Task: estimate the DFT-r2SCAN result for yttrium zirconium nitride (YZrN$_{2}$) [#166].
Answer: volume per atom 13.2 A^3/atom